compound & space group & case & theory & remark & result \\
\hline
4H-silicon carbide & - & Al(Si)–V(C) center, 4H polytype, charge -1, on the C site with 4 Si at 1.88 to 1.90 Å and the Si site with 4 C at 1.88 to 1.89 Å, atom: Al with 3 C at 1.97 to 2.04 Å, part of the defect & PBEsol ΔSCF on r²SCAN geometries & such values missed their lab check, which had only other elements; the ground state's spin is unsure & Al 2p core-level binding energy shift relative to substitutional Al on the Si site in charge state -1 0.65 eV \\
hydrogen interstitial defect in a-In-Al-O, In/Al = 2/1 & - & - & HISS & a learned potential made the glass; not checked against measurements & SD over sites of the (+1/-1) CTL (hydridic H only at q = -1) 0.19 eV \\
monoclinic hafnium oxide & P21/c, No. 14 & C(O)–W(Hf) center, charge +2, on the O site with 3 Hf at 2.04 to 2.14 Å, atom: C with 1 O at 1.48 Å, 1 W at 1.88 Å and 1 Hf at 2.33 Å, part of the defect & r2SCAN & - & ground-state q_Bader(C) -0.43 e \\
V_O–H complex near the SiO2/polar GaN interface & - & 1.2 Å into the amorphous SiO2 from interface 1, the Ga face, (0001), of GaN against SiO2 & HSE06 & one site in one model; includes a wider rearrangement of the stack; not checked against measurements & dissociation energy for release of a free H atom, defect charge q = +1 in both initial and final states 3.47 eV; E_b vs. free H atom (E_F = E_c of GaN, > 0 if bound) 2.93 eV \\
anatase TiO2 supercell of 16 formula units with 2 In and 1 Mo substituting for Ti & - & lowest arrangement found, stress-free, space group C2, the ideal anatase cell's axes a ≤ b & r²SCAN+rVV10 & not checked against measurements; functionals disagree on whether it's polar; the cell is polar, so this may be a frozen ferroelectric's response; includes local shifts around the defects & ionic dipole moment per unit volume from formal charges 1.5 μC cm⁻² \\
Ru(EtCp)2 adsorbed on Al-terminated RuAl(100) precovered with 22.3 Ru per nm² & - & 1.61 nm² cell & rev-vdW-DF2 & an adsorbate's ring lies on the surface, and has nearly left its metal; it may split as it lands; the search may have missed a lower arrangement of the layer & sum of net atomic Bader charges over the adsorbate -0.89 e; change in work function due to adsorption -0.91 eV; top harmonic vibrational frequency of the adsorbed species 3025 cm⁻¹ \\
crystalline CoCl2 & R-3m & etch reaction CoCl2(s) + N2H4(g) → CoCl2(N2H4)(g) & RPBE//r²SCAN+rVV10 & only r2SCAN+rVV10 has a lab check's verdict & overall reaction energy per atom removed -0.14 eV \\
GaAs(110) slab, initially bare, with F surface coverage of 4.4 atoms per square nanometre & - & removal of one surface atom as GaF3(g), 1.35 nm² cell & r²SCAN+rVV10 & not checked against measurements; a rebuilt layer, which a real surface needn't reach; an upper bound & minimum removal energy over the sites sampled, any ligands coming from the surface 3.61 eV \\
Aurivillius-phase strontium bismuth tantalate & Cmc21, No. 36 & point defect Si(Bi) & DD-RSH-CAM & this method missed its lab check & max. stable charge state q 1 e; minimum stable charge q_min 0.00 e \\
low-density a-InGaZnO4 (ρ = 4.75 g/cm³) & - & In atom (neighbours O at 2.06, 2.06, 2.10, 2.16 and 2.35 Å; nearest metal Ga at 3.17 Å; 6.18 Å from the defect) at an O vacancy (charge +1; the missing O was bonded to 1 In, 1 Ga and 2 Zn; nearest metals Ga at 2.0 Å, In at 2.1 Å, Zn at 2.7 Å, Zn at 2.8 Å and In at 3.3 Å) & r2SCAN & not checked against measurements; a learned potential made the glass; this method's Ga and In couplings were 30 to 70% too small in two measured radicals; the isotropic part lacks core polarization; this form is never the stable one in HSE06 & isotropic part of the ¹¹⁵In hyperfine tensor 91.3 MHz; smallest-magnitude eigenvalue of the In-115 hyperfine matrix 88.8 MHz; A_mid(¹¹⁵In) (hyperfine principal value of intermediate magnitude) 89.0 MHz; largest-magnitude eigenvalue of the In-115 hyperfine matrix 96.0 MHz \\
N-substituted o-HfO2 (Pca2₁, polar) with N on 3.12% of anion sites and compensating vacancies on 1.56% of O sites & - & (111) film at +2% biaxial strain, Hf32O61N2 cell, uniform polarization reversal with oxygen crossing the cation planes, through Pbcm & r2SCAN & not checked against measurements & energy barrier for polarization reversal 193.9 meV per formula unit; energy of the switched state referenced to the as-built state, dopants staying on the same sites 16.7 meV per formula unit; c-axis spontaneous polarization, half the polarization change on switching 72.1 μC cm⁻² \\
2H-aluminum nitride & - & Be(Al)–Mg(Al) center, charge 0, spin 1, about C1 symmetry, nucleus: Al with 4 N at 1.83 to 1.89 Å, 1.89 Å from the atom with the most spin & DD-PBE0 on HSE06 geometries & the isotropic part lacks core polarization & isotropic component of the aluminum-27 hyperfine interaction -13.3 MHz; ²⁷Al dipolar hyperfine coupling b (A_∥ = a_iso + 2b) 0.39 MHz \\
anatase TiO2(001) surface hydroxylated with 4.7 singly coordinated (terminal) OH per nm² & - & reaction OH* + tBuOH → OtBu* + H2O (surface group's replacement), 1.28 nm² cell & ωB97M-V//r²SCAN+rVV10 & not checked against measurements & E_a (relative to the adsorbed state) 0.32 eV; saddle-point energy relative to the separated reactants -0.51 eV; reverse activation energy from the adsorbed products 0.24 eV; overall reaction barrier, maximum energy rise from any state to a subsequent state, including product desorption 0.45 eV \\
TaN (tantalum nitride) & P-6m2, No. 187 & point defect Na(Ta), rich limits set by the pure elements or spontaneous vacancies, ignoring other compounds & optB86b-vdW on r²SCAN geometries & not checked against measurements; a structure wasn't relaxed in its final electronic state & Na impurity formation energy in the Ta-rich limit, referenced to bulk Na 3.82 eV; Na impurity formation energy in the N-rich limit, referenced to bulk Na 1.15 eV \\
wurtzite AlN with Sr on 25% of the cation sites and Zr on 25% of the cation sites & - & stress-free, one quasi-random Al24Sr12Zr12N48 cell, lowest unconstrained path found for polarization reversal in 48 formula units & LDA & not checked against measurements; the path passes a structure below both polar states & energy barrier for polarization reversal 15.1 meV per formula unit \\
the aqueous cleavage of the Al-O bond of Al(OH)2(H2O)-OSi(OH)3 (a cluster model of a silicate of Al) by H2O2 (keeping its O-O bond) & - & 3 further explicit waters, etchant at 1 mol/L, a path on which the metal first binds the new group & r²SCAN-D4/SMD//B3LYP-D4 & this method missed its lab check; the change with temperature is unreliable; the metal has fewer neighbors than in many solids, so may react far more easily than its film; the metal may hold too few waters; ωB97M-V's barriers on metals are below measured ones; forms with a further bridge, which can be much lower, were left out & base-10 logarithm of the per-bond Eyring rate in s⁻¹ at 80 °C and an etchant concentration of 1 mol L⁻¹ 5.2 \\